Calculations on USiO₄ [No. 141] with r2SCAN+U and HSE06 yield a highest longitudinal-optic (LO) polar mode frequency of 1037 1/cm.
With r2SCAN+rVV10, we obtain for C₃H₃F₃NNaO₃S [No. 62] a mean onsite force constant of the fluorine atoms of 267 N/m.